Compound & Space group & Method & Static dielectric constant used in the polaron calculation \\
\hline
LiSrP & P63/mmc & DFT (r2SCAN) & 19.7 \\